First-principles data

PET-MAD-S 1.6+D3(BJ) (machine-learned potential) predicts that Ti<sub>3</sub>F<sub>6</sub>Br<sub>2</sub>Cl<sub>4</sub> (C2/m) (remark: doubtful: the cell and its end members may not have kept one structure) has a mixing enthalpy with respect to Cmmm TiF<sub>2</sub>Cl<sub>2</sub> and Cmmm TiF<sub>2</sub>Br<sub>2</sub> of -1.659 meV/atom.